DFT results

When AlCTaTi (P-6m2, #187) is calculated with WC (remark: doubtful: it includes the strain energy of another functional's geometry), the formation energy is -0.71 eV per atom.
We ran SevenNet-l3i5 (machine-learned potential) on Ca2PdO4 (Cmmm) and found that its formation energy is -1.92 eV per atom.
When LaN (P63/mmc, #194) is calculated with AM05, the formation energy is -1.25 eV per atom. Experimentally, LaN (Fm-3m) has a formation enthalpy of -71.5 kcal/mol, or -1.55 eV/atom (298 K).
We ran SevenNet-l3i5 (machine-learned potential) on GeIrPt (P-62m, #189) and found that its formation energy is -0.23 eV per atom.